W2ReMoS6Se2, isolated sheet; r2SCAN+SOC (remark: doubtful: it includes the strain energy of another functional's geometry); E_mix (reference: WMoS3Se and WReS3Se sheets of the same type): 4.082 meV per atom